Simulation summary

Cr5B3 (I4/mcm, #140), -0.75% biaxial strain in the (001) plane
functional: hybrid DFT (HSE06)
density of states within about 0.4 eV of the Fermi energy: 0.517 states/eV per atom
energy relative to the unstrained structure: 2.193 meV per atom
mean biaxial stress (tension positive): -5.364 GPa

Ba2MnNbO6 (Fm-3m, #225), no spin
functional: AM05
density of states within about 0.4 eV of the Fermi energy: 0.577 states/eV per atom
energy referenced to the solution from a ferromagnetic initial guess: 694.5 meV per Mn atom

HfPdFeGa (I-4m2), +3.6% shear strain between [001] and [110]
functional: rev-vdW-DF2
density of states within about 0.4 eV of the Fermi energy: 0.565 states/eV per atom
max. atomic spin moment ms: 1.258 μ_B

Hg8S3Se4Te (P4/mmm)
functional: DFT (LDA)
remark: doubtful
density of states within about 0.4 eV of the Fermi energy: 0.411 states/eV per atom

Ru5Ni2Ge4 (P3m1, #156)
functional: DFT-PBEsol
density of states within about 0.4 eV of the Fermi energy: 0.773 states/eV per atom

As2Ir2O7 (Fd-3m)
functional: DFT (LDA)
density of states within about 0.4 eV of the Fermi energy: 0.308 states/eV per atom

MnFeIn (Pnma, #62)
functional: N12
density of states within about 0.4 eV of the Fermi energy: 0.777 states/eV per atom
spin polarization around the Fermi energy: -25.80 %
max. atomic spin moment ms: 3.021 μ_B

MgIrAgIn (P-42m, #111)
functional: vdW-DF-cx
density of states within about 0.4 eV of the Fermi energy: 0.358 states/eV per atom